First-principles data

TS2 (WO₂(OH)-OWO₂OH + HF, W–O cleavage, WO₃ cluster model, aq.), no further explicit waters, etchant at 1 mol/L, a path on which the metal first binds the new group; at this point: W-O breaks; ωB97M-V/SMD//B3LYP-D4; W(central)–O(leaving) Wiberg index: 0.06; IAO-derived charge of the tungsten center: 2.18 e; partial charge on the leaving oxygen from intrinsic atomic orbital analysis: -0.72 e
hafnon (hafnium silicate), defect pair of aluminum incorporated on the silicon sublattice and an oxygen vacancy, charge 0, Cs symmetry, local vibrational mode: the 2nd highest of 2, mainly a stretch of O-Al, in a phonon gap; RPBE at r2SCAN's lattice (remark: its lab check passed, but had no case like this); harmonic wavenumber: 812 cm⁻¹